Computed values

Task: estimate the HSE06@PBE result for monoclinic InNbO₄ (P2/c) ([001], [010] shear strain component = +3.6%).
Answer: computed Eg^dir 5.162 eV

Task: estimate the HSE06 result for a nanosheet of Sc₂SeTe₂ (+2% in-plane uniaxial strain perpendicular to the shortest lattice vector).
Answer: computed Eg^dir 1.944 eV

Task: estimate the GW (G0W0@PBEsol) result for monoclinic Ga₃AlAs₄ (Pm).
Answer: computed Eg^dir 1.040 eV
In the lab, Ga0.75Al0.25As (alloy, F-43m) shows a band gap of 1.81 eV (film, 300 K, direct, reflectivity).

Q: What does LAK give for trigonal Mg₄GeSnO₈ (P3m1)?
A: The computed Eg^dir is 3.335 eV.

Task: estimate the PBEsol result for orthorhombic Ge₂CO₆ (C222).
Answer: computed Eg^dir 3.469 eV

Q: What does LDA give for monoclinic GeSiO₄ (C2)?
A: The computed Eg^dir is 4.258 eV.

Q: What does PBE give for tetragonal BVO₄ (I4̄) (external pressure of 6 GPa)?
A: The computed Eg^dir is 2.968 eV.

Q: What does PBE give for delafossite LaCuO₂ (R3̄m)?
A: The computed Eg^dir is 2.513 eV.

Task: estimate the PBEsol0 result for R8 Si (R3̄).
Answer: computed Eg^dir 1.721 eV
As measured, Si (diamond, Fd-3m) has a smallest direct gap of 3.4 eV (approximate).

Q: What does r2SCAN+rVV10 give for hexagonal AlBNP (P6̄m2)?
A: The computed Eg^dir is 1.000 eV.

Q: What does PBEsol give for monoclinic ScAl₃N₄ (Cm)?
A: The computed Eg^dir is 3.741 eV.

Q: What does r2SCAN give for rhombohedral Ag₂SnWO₆ (R3̄)?
A: The computed Eg^dir is 2.396 eV.